Relaxed structures from a DFT study of Ga on Hf's site near the interface of amorphous HfO2 on amorphous In3GaZn2O8

They can include metastable forms and reference structures, such as a clean host or a free molecule. Learned potentials proposed many of the starting structures, and made any amorphous part.

A periodic cell (Ga21Hf79In60O320Zn40, charge +1), relaxed in HSE06:
520
Lattice="11 11 0 -11 11 0 0 0 26.6804" pbc="T T T"
O -3.074 11.882 -0.002
O 5.21 14.338 0.049
In 1.75 20.244 0.231
In 1.684 9.292 0.296
O 4.307 16.851 0.31
O 4.262 5.692 0.368
O 5.039 10.926 0.52
O -5.971 11.036 0.528
Ga 0.833 4.071 0.739
O -7.503 8.32 0.732
O 3.46 8.272 0.741
O -0.601 16.279 0.703
Ga 0.871 15.078 0.772
In -1.372 1.835 0.946
O -0.488 5.4 0.921
In -1.427 12.841 0.962
O 0.522 18.652 1.049
O 0.409 7.802 1.12
Zn 4.932 12.756 1.119
Zn -5.951 12.907 1.087
O -3.954 5.36 1.4
Zn -4.09 7.436 1.432
Zn 6.911 7.438 1.398
O 7.417 9.641 1.421
O -3.983 16.344 1.37
O -3.6 9.638 1.485
O -2.1 18.35 1.454
O -2.127 7.363 1.565
In -1.406 9.396 1.802
In -1.428 20.422 1.761
O 0.673 21.153 1.844
O 0.574 2.571 1.891
In -9.127 11.932 1.91
O 1.914 5.034 1.988
In -6.156 9.544 1.974
In 4.774 9.515 2.035
O 0.698 10.213 1.963
O 0.57 13.672 1.994
Zn 5.781 15.067 2.03
O 1.932 16.096 1.964
In 3.635 6.477 2.148
In 3.681 17.56 2.114
Zn -3.804 11.415 2.264
Zn 7.185 11.399 2.255
In 1.733 11.976 2.344
In -2.104 16.262 2.265
In -2.13 5.27 2.368
Ga 0.698 6.437 2.382
O -7.458 13.156 2.404
Zn -5.041 15.171 2.44
O -1.773 11.409 2.489
O 9.211 11.405 2.465
O 3.493 13.107 2.5
O 6.387 13.227 2.47
O -4.572 13.311 2.481
Ga 0.804 17.492 2.467
O 5.366 7.61 2.73
O -1.86 3.203 2.764
O -5.618 7.653 2.768
O -1.873 14.214 2.755
O -7.924 10.435 2.913
O 3.079 10.381 3.038
Zn 3.012 3.794 3.285
O 2.09 7.311 3.277
Zn 3.068 14.836 3.305
O 4.645 16.014 3.322
O 2.151 18.404 3.306
O 4.608 5.021 3.467
O -5.249 10.738 3.545
O 5.761 10.679 3.554
O -0.512 16.938 3.584
O -0.527 5.975 3.657
In 1.491 9.176 3.749
In 1.502 20.293 3.702
Zn -6.814 11.868 3.837
O -0.779 20.08 3.848
O -0.768 9.099 3.904
Zn 4.244 11.841 3.903
Zn 7.655 13.46 3.93
In -0.023 3.335 3.996
Zn -3.268 13.436 3.963
In -0.021 14.443 4.004
O -3.084 16.634 4.205
O 0.634 1.248 4.283
O -3.101 5.638 4.262
O 0.661 12.278 4.3
In -1.092 11.116 4.54
In 9.892 11.116 4.518
In -5.222 6.531 4.627
In 5.744 6.593 4.664
In -1.793 7.386 4.686
In -1.792 18.376 4.661
O 1.83 3.965 4.764
O 7.254 8.106 4.833
O 1.85 15.026 4.753
O -3.75 8.1 4.862
O -3.018 11.689 4.945
O 7.965 11.681 4.93
In -4.401 9.935 5.318
In 6.618 9.936 5.344
O -7.564 12.316 5.499
O 3.449 12.311 5.54
O -1.199 3.671 5.644
O -1.204 14.684 5.642
O 3.807 6.914 5.669
O -9.182 9.29 5.741
O -3.944 14.108 5.677
O 7.054 14.091 5.683
O 3.826 17.886 5.663
O 1.814 9.272 5.784
Ga -2.918 15.665 5.84
Ga -2.913 4.641 5.859
In 2.58 5.255 6.211
In -9.503 12.104 6.246
O -6.294 9.71 6.306
O 4.721 9.706 6.337
In 1.515 12.093 6.289
In 2.598 16.259 6.253
O -4.673 16.535 6.337
O -4.697 5.502 6.351
Ga -7.667 8.452 6.499
Ga 3.335 8.463 6.546
O -0.365 11.03 6.527
O 10.617 11.01 6.518
O -1.111 18.895 6.533
O -1.129 7.914 6.563
Ga -6.77 11.404 6.906
In 7.615 12.427 6.946
Zn -5.499 14.602 6.872
Zn 5.503 14.592 6.898
Zn 0.279 9.155 7.003
Ga 4.244 11.396 6.955
In -3.401 12.431 6.959
Zn 0.296 20.153 6.981
O -3.59 10.366 7.199
O 7.437 10.36 7.211
O -5.46 12.576 7.387
O 5.559 12.568 7.412
O -2.193 16.302 7.442
O 3.834 4.281 7.484
O -2.194 5.29 7.457
O 1.01 5.503 7.484
O 3.825 15.25 7.518
O 1 16.498 7.491
In -0.431 3.958 7.667
In -0.443 14.961 7.68
O 0.835 2.231 7.912
O -8.289 11.274 7.905
O 2.713 11.265 7.935
O 0.832 13.235 7.933
Ga -1.857 18.031 7.94
Ga -1.865 7.02 7.95
O -1.93 2.299 8.068
O -1.936 13.306 8.066
Zn -4.66 6.05 8.168
Zn -4.634 17.053 8.168
O 2.795 19.099 8.232
O 2.813 8.1 8.275
In -0.724 11.577 8.585
In 10.287 11.563 8.569
O -3.477 7.541 8.738
O 7.534 7.553 8.733
O -4.671 15.088 8.797
O 6.325 15.077 8.821
O 0.45 9.766 8.874
O 0.462 20.75 8.862
Zn 1.463 6.71 8.984
Zn 1.459 17.712 8.987
In -3.982 9.645 9.081
In 7.025 9.662 9.098
O -0.597 7.012 9.29
O -0.604 18.009 9.292
Zn -5.589 12.322 9.408
Zn 5.425 12.331 9.439
Zn -8.88 12.92 9.356
Zn 2.111 12.928 9.383
In 4.297 4.469 9.535
In -8.395 9.775 9.521
In 2.584 9.775 9.554
O -5.985 10.392 9.565
O 5.012 10.396 9.574
In 4.295 15.459 9.568
In -2.981 3.355 9.747
O -1.987 10.047 9.738
O 9.03 10.033 9.743
O 7.293 12.248 9.73
O -3.722 12.281 9.729
O -0.966 4.228 9.788
O -5.746 6.414 9.828
O 5.264 6.415 9.823
In -2.996 14.365 9.765
O -0.983 15.23 9.798
O 3.97 13.447 9.897
O -7.024 13.461 9.879
O 2.655 5.654 10.254
Ga -0.518 8.798 10.27
O 2.641 16.651 10.258
Ga -0.51 19.791 10.268
O -0.574 1.187 10.518
O -0.6 12.196 10.539
O 1.308 8.04 10.715
O -8.691 11.44 10.736
O 1.302 19.025 10.723
Ga -1.203 5.899 10.779
O 2.292 11.442 10.764
Ga -1.212 16.897 10.792
In -4.006 7.046 10.982
In 6.995 7.045 10.985
In 3.776 7.179 11.127
In 3.762 18.174 11.137
O 1.65 2.962 11.183
O -2.991 5.267 11.159
O -4.363 9.065 11.153
O 6.625 9.058 11.159
O 1.632 13.965 11.194
O -3.003 16.261 11.177
O -1.842 7.662 11.324
In -2.51 11.586 11.258
In 8.525 11.58 11.255
O -1.846 18.655 11.333
O -7.435 9.143 11.515
O 3.561 9.142 11.538
Ga -5.845 10.125 11.534
Ga 5.151 10.13 11.537
In -0.387 3.022 11.573
In -0.407 14.027 11.594
O -2.482 2.704 11.764
O -2.502 13.709 11.791
Zn -10.244 11.371 11.85
Zn 0.733 11.392 11.874
In -7.441 12.918 11.917
In 3.544 12.92 11.936
O 4.042 4.064 12.124
In 2.033 4.78 12.112
O -0.211 9.69 12.094
O 4.028 15.07 12.104
In 2.011 15.784 12.122
O -0.211 20.679 12.104
O -0.124 5.231 12.165
O -5.579 11.881 12.217
O 5.41 11.887 12.214
O -0.154 16.218 12.192
O -5.601 6.745 12.537
O 5.396 6.747 12.542
In 1.317 8.327 12.789
In 1.291 19.299 12.801
Zn -2.947 4.212 12.899
Zn -2.939 15.218 12.938
O -2.949 10.704 13.039
O 8.043 10.691 13.018
In -1.887 8.799 13.084
In -1.895 19.79 13.093
O -0.166 1.519 13.154
O 2.594 6.601 13.18
O -0.178 12.54 13.186
O 2.596 17.596 13.172
Ga 4.969 5.099 13.283
Ga 4.971 16.092 13.263
O -8.374 12.011 13.562
O 2.612 12.037 13.592
O -5.803 9.855 13.655
O 5.193 9.869 13.665
O -4.602 15.12 13.821
O 6.394 15.097 13.781
O -0.307 7.494 13.857
O -0.323 18.468 13.888
O 1.24 3.942 13.957
Zn -5.135 8.049 13.966
Zn 5.867 8.062 13.964
O 1.226 14.949 13.97
O -3.276 7.748 14.096
O 7.721 7.739 14.113
Hf -4.639 11.414 14.213
Hf 6.355 11.429 14.201
Zn -7.627 10.361 14.319
Zn 3.371 10.389 14.347
O -1.8 4.606 14.412
Hf -0.025 5.586 14.367
Hf -0.053 16.561 14.42
O -1.849 15.64 14.492
Hf 1.202 2.037 14.681
O 2.222 8.791 14.662
Zn 9.794 11.748 14.698
Zn -1.227 11.802 14.72
Hf 1.19 13.054 14.725
O 2.224 19.766 14.658
O 4.336 5.324 15.027
O 4.318 16.299 15
O -5.757 12.946 15.106
O 5.204 12.943 15.085
Hf 3.137 7.015 15.34
Hf 3.128 17.987 15.344
O -10.496 10.971 15.385
O 0.481 11.013 15.427
O -2.93 11.49 15.412
O 8.077 11.453 15.377
Zn -2.709 6.729 15.569
Zn -2.712 17.698 15.574
O -0.545 2.453 15.659
O -6.11 7.971 15.659
O 4.892 7.999 15.66
O -0.567 13.519 15.696
O 1.487 5.943 15.821
Hf -5.15 14.915 15.787
Hf 5.835 14.91 15.759
O 1.474 16.918 15.849
O -0.991 5.962 16.25
O -5.151 10.754 16.165
O 5.853 10.789 16.171
O -8.521 13.395 16.228
O -7.872 10.733 16.275
O 3.105 10.762 16.299
O 2.449 13.432 16.277
O -0.997 16.945 16.342
Hf -1.736 3.875 16.429
O -4.043 5.463 16.382
O 7.501 13.816 16.361
O -3.508 13.829 16.462
O -3.998 16.434 16.459
Hf -1.749 14.901 16.568
Hf -9.619 9.752 16.66
Hf 1.362 9.776 16.684
Hf -6.65 12.219 16.832
Hf 4.353 12.247 16.85
O 7.639 7.947 17.06
O -3.347 7.954 17.059
Hf -5.183 8.931 17.178
Hf 5.82 8.96 17.18
O 2.509 7.86 17.285
Hf -3.193 11.944 17.349
Hf 7.798 11.939 17.303
O -6.318 14.414 17.349
O 4.732 14.388 17.346
O 2.514 18.842 17.264
O -0.203 8.312 17.37
O -0.182 19.326 17.363
O 0.143 4.129 17.594
Hf 0.632 6.431 17.633
O 9.49 10.72 17.649
O -1.506 10.723 17.7
O 0.09 15.089 17.722
Hf 0.667 17.461 17.683
Hf 2.026 3.33 17.909
Hf 1.968 14.323 17.973
O -1.745 2.105 18.234
O -2.366 4.668 18.212
Hf -3.918 6.032 18.348
Hf -1.951 8.836 18.342
O -5.048 12.267 18.319
O 5.964 12.283 18.324
O -1.749 13.107 18.333
Hf -1.949 19.84 18.307
O -5.686 7.388 18.416
O 5.309 7.424 18.419
O -2.426 15.655 18.41
Hf -3.939 17.077 18.405
O -6.501 9.884 18.518
O 4.497 9.922 18.516
O -3.771 10.032 18.504
O 7.232 10.046 18.475
O -9.693 10.689 18.465
O 1.29 10.665 18.502
O 2.172 5.208 18.695
O -7.617 12.898 18.67
O 3.382 12.924 18.698
O 2.196 16.202 18.709
O 0.917 2.148 19.117
Hf -0.5 0.587 19.217
O 0.927 13.087 19.195
Hf 3.584 8.171 19.325
Hf -0.52 11.603 19.282
Hf -0.947 3.698 19.425
Hf -7.384 8.134 19.361
Hf -5.726 14.009 19.401
Hf 5.264 14.006 19.445
O 5.987 15.831 19.351
O -5.074 15.873 19.373
O -0.325 5.902 19.497
O -2.654 7.215 19.491
O -0.3 16.89 19.497
O -2.622 18.256 19.49
Hf -0.993 14.764 19.594
O 1.476 7.752 19.738
O 1.506 18.733 19.689
O -0.986 9.51 20.018
Hf -5.104 10.664 20.013
Hf 5.922 10.701 20.007
O -0.981 20.524 19.982
Hf -8.485 11.674 20.067
Hf 2.528 11.673 20.076
O -4.072 13.548 20.434
O 6.856 13.471 20.514
Hf 1.511 5.812 20.608
O 3.601 6.584 20.598
Hf 1.508 16.799 20.639
O -1.149 1.961 20.689
O -2.266 4.533 20.732
O -8.269 9.708 20.727
O 2.742 9.706 20.734
O -6.438 12.038 20.714
O 4.562 12.04 20.724
O 3.612 17.587 20.683
O -1.162 13.006 20.822
O -5.911 9.022 20.911
O 5.114 9.039 20.888
Ga -1.63 17.539 20.94
O 0.503 4.008 21.015
O -10.341 11.2 20.983
O 0.663 11.2 21.033
O 0.617 14.965 21.012
Hf -1.703 6.381 21.13
O -6.701 14.64 21.097
Hf 0.714 9.093 21.196
O 4.334 14.688 21.176
O -2.064 15.729 21.162
Hf 0.709 20.068 21.154
O 7.415 10.613 21.288
O -3.657 10.681 21.349
O -8.673 12.921 21.702
O 2.378 12.893 21.734
O 0.067 17.997 21.807
O 0.107 6.996 21.886
Hf -3.503 3.532 21.989
Hf -3.507 14.524 21.974
Hf 0.342 2.162 22.052
Hf 4.367 5.429 22.092
O -2.953 7.657 22.091
Hf 0.43 13.158 22.091
Hf 4.384 16.483 22.234
O -2.774 18.491 22.157
O -4.586 16.22 22.32
O -4.593 5.249 22.377
O 2.274 5.647 22.494
O 2.245 16.622 22.538
Hf -7.096 9.133 22.578
Hf 3.94 9.112 22.551
Hf 8.299 9.486 22.556
Hf -6.829 13.121 22.63
Hf -2.776 9.58 22.651
Hf 4.215 13.141 22.665
O 1.992 8.55 22.809
O -0.77 9.422 22.802
O 1.972 19.53 22.791
O -0.694 20.419 22.781
O -2.159 5.394 23.077
O 4.897 7.298 23.132
O -6.789 11.031 23.115
O 4.222 10.996 23.1
O -2.066 2.644 23.241
O -6.184 7.392 23.285
O -4.775 13.384 23.252
O 6.239 13.369 23.256
O -2.161 13.812 23.421
O 4.042 4.041 23.565
Hf -4.1 17.798 23.62
O 0.619 0.699 23.706
O 4.065 15.043 23.665
O 0.448 3.268 23.798
Hf -3.753 6.635 23.771
Hf 1.361 6.868 23.803
O 0.65 11.653 23.765
Hf 1.326 17.857 23.776
O 0.509 14.192 23.851
O 7.133 8.814 24.072
O -3.705 8.697 24.242
O 8.648 10.9 24.177
O -2.37 11.004 24.236
O -2.557 16.492 24.167
Hf -1.261 4.222 24.515
Hf 7.604 12.693 24.631
O -7.77 12.85 24.556
O 3.323 12.805 24.597
Hf -0.491 10.249 24.704
Hf -1.117 15.031 24.74
Hf -0.469 21.265 24.658
O 3.835 9.1 24.789
Hf -3.497 12.744 24.756
O -0.132 16.902 24.84
O -0.063 5.918 24.897
O -7.292 9.223 24.853
O -4.864 11.209 24.942
O -5.249 5.811 24.993
O 5.705 5.77 25.046
O 2.842 6.278 24.987
O 6.153 11.266 24.959
O 2.787 17.317 25.026
Hf 1.173 1.919 25.247
O 0.589 8.495 25.243
Hf 4.156 11.032 25.223
O -2.659 17.465 25.241
O 0.595 19.496 25.243
Hf -6.87 11.132 25.262
Hf 1.298 12.769 25.339
O -2.957 3.506 25.452
Hf 3.869 4.3 25.534
O -2.598 6.281 25.474
Hf -6.523 7.417 25.577
Hf 3.871 15.373 25.636
Hf 4.44 7.348 25.728
O -2.794 14.379 25.839
Hf 7.301 9.901 26.011
Hf -3.709 9.886 26.073
O -1.707 20.134 26.149
O -0.15 0.584 26.17
O -0.407 3.138 26.187
Zn -4.088 4.838 26.243
O -1.715 9.147 26.209
O -0.27 13.959 26.247
O 2.171 3.522 26.265
O -0.114 11.482 26.255
O -5.681 14.115 26.281
O 2.194 14.512 26.29
Zn -4.242 15.614 26.263
Hf -0.862 18.144 26.346
Hf -0.962 7.123 26.356
O 6.133 8.231 26.428
O 2.412 11.201 26.388
O -4.95 8.298 26.521
O -8.627 11.313 26.495
O 8 11.938 26.584
